Computed values

## Ti2Mn4Al3 (space group P-3m1)
PET-OMat-S (machine-learned potential) results
remark: without LO-TO splitting
highest phonon wavenumber at q = 0 (without LO–TO splitting): 377 1/cm

## LuTi3N4 (space group P6_3/mmc, hexagonal)
HSE12s results
remark: without LO-TO splitting
highest phonon wavenumber at q = 0 (without LO–TO splitting): 636 1/cm

## AgZn5 (space group Cmmm, orthorhombic)
HSE12s results
remark: without LO-TO splitting
highest phonon wavenumber at q = 0 (without LO–TO splitting): 168 1/cm

## W2CoPt2Si4 (space group P3m1, trigonal)
SevenNet-l3i5 (machine-learned potential) results
remark: without LO-TO splitting
highest phonon wavenumber at q = 0 (without LO–TO splitting): 439 1/cm

## C3H6N2S (space group P2_1/c, monoclinic)
r2SCAN+D3(BJ) results
remark: doubtful: the cells may differ in a second way, such as a distortion that only some of them made, so their differences needn't come from the stated change; without LO-TO splitting
highest phonon wavenumber at q = 0 (without LO–TO splitting): 3551 1/cm

## Pd4Ge (space group P-1, triclinic)
DFT-PBEsol results
remark: without LO-TO splitting
highest phonon wavenumber at q = 0 (without LO–TO splitting): 244 1/cm

## C23H11F5O2S2 (space group P-1, triclinic)
PET-OMat-S+D3(BJ) (machine-learned potential) results
remark: doubtful: the cell isn't fully relaxed; without LO-TO splitting
highest phonon wavenumber at q = 0 (without LO–TO splitting): 3197 1/cm

## Ta15Ru (space group Pm-3m, cubic)
PET-OMAD-S (machine-learned potential) results
remark: without LO-TO splitting
highest phonon wavenumber at q = 0 (without LO–TO splitting): 179 1/cm